Calculated properties

wurtzite AlN, Ge_Al–S_N pair, q = +1, S = 1/2, approximate Cs symmetry / HSE06 (remark: this charge is never the stable one) / total spin population on the Al atoms: 0.17 electrons / total spin population on the Ge atoms: 0.34 electrons / total spin population on the N atoms: 0.49 electrons / total spin population on the S atoms: 0.00 electrons
alpha-Al2O3 in R-3c, interstitial Co, charge +1, spin 1, about S6 symmetry / PBEsol on HSE06 geometries / total spin population on the Al atoms: -0.02 electrons / total spin population on the Co atoms: 1.75 electrons / total spin population on the O atoms: 0.27 electrons